With HSE06, we obtain for Cu3CaCs2F12 [R-3m] a computed Eg of 0.0 eV.